hydroxylated α-cristobalite SiO$_2$(101) (single silanols, 4.9 OH/nm²), surface O atom (bonded to H and Si, and to Ru of the adsorbate; level with the adsorbate-free surface's top heavy atom) beside the adsorbed product of the step O-H* + Ru(EtCp)(dmpd) → O-Ru(EtCp)* + Hdmpd (dmpd = 2,4-dimethylpentadienyl), adsorption density 0.61 nm⁻² / HSE06 ΔSCF on r2SCAN+rVV10 geometries (remark: its lab check passed, but had no case like this; the product may have lower forms) / O 1s BE (vs. E$_{vac}$ of the adsorbate-free surface, one-point calibration to experiment) 539.23 eV / O 1s chemical shift referenced to the substrate's own O 1s line 1.28 eV
hydroxylated α-Al2O3(0001), with 5.1 terminal OH and 5.1 bridging OH per nm², surface O atom (bonded to H and Al; level with the surface's top heavy atom; one of 7 alike) / PBEsol ΔSCF on r2SCAN+rVV10 geometries / O 1s core ionization energy (vacuum-level reference, calibrated using one measured peak) 537.00 eV / O 1s chemical shift referenced to the substrate's own O 1s line 0.49 eV
hydroxylated monoclinic HfO2(-111), with 2.3 terminal OH and 2.3 bridging OH per nm², surface O atom (bonded to Hf, and to Hf of the adsorbate; accepting an H bond from O; level with the adsorbate-free surface's top heavy atom) beside the adsorbed product of the step O-H* + HfCp2Cl2 → O-Hf(C5H5)2Cl* + HCl, coverage 0.76 per nm² / r2SCAN ΔSCF on r2SCAN+rVV10 geometries (remark: its lab check passed, but had no case like this; the product may have lower forms) / O 1s BE (vs. E$_{vac}$ of the adsorbate-free surface, one-point calibration to experiment) 534.82 eV / O 1s chemical shift referenced to the substrate's own O 1s line -0.39 eV / initial-state contribution to the O 1s core-level shift relative to the substrate peak -0.35 eV / final-state component of the O 1s CLS (referenced to the substrate line) -0.04 eV